{"formula": "Rb2LiAsO4", "sg": "Cmc21", "xc": "r²SCAN", "compression modulus [GPa]": 39}